Simulation summary

At the optB86b-vdW level, C18H16N4O2 (P-1) (at 4 GPa) shows a me* of 4.52 m0. At the rVV10 level, SrPbCl6 (R-3m) shows a me* of 0.22 m0. At the r²SCAN level, Mg2SnO4 (C2/m) (uniaxially strained by -0.75% along [100]) shows a me* of 0.32 m0. At the r²SCAN level, NaScRuH6 (F-43m) shows a me* of 0.83 m0. At the r²SCAN level, AgH2OCl (Pmma) (+2% biaxial strain in the (001) plane) shows a me* of 0.38 m0. At the TASK level, Cs2TaOBr5 (I4mm) (fixed Cs2TaOCl5 cell) (remark: doubtful) shows a me* of 1.30 m0. Experiment gives unstrained ZnTe (F-43m) an electron mass of 0.12 m_e (weighted average over directions). According to WC, ZnTe (P6_422) (-3.6% (11-20) biaxial strain) has a me* of 0.06 m0. According to DFT-LDA, C5H5N3O (P-1) has a me* of 2.23 m0. According to r²SCAN+D3(BJ), CO2 phase III has a me* of 0.71 m0. According to rMS-RPBEl, K2NiF4-type Ca2SiO4 (I4/mmm) (at 16 gigapascals) has a me* of 0.60 m0. At the GGA-PBEsol level, Ti3Ni3PtSb4 (Cm) shows a me* of 0.83 m0. According to r²SCAN+D3(BJ), CuS2C2O6H6 (P-1) (remark: doubtful) has a me* of 4.40 m0.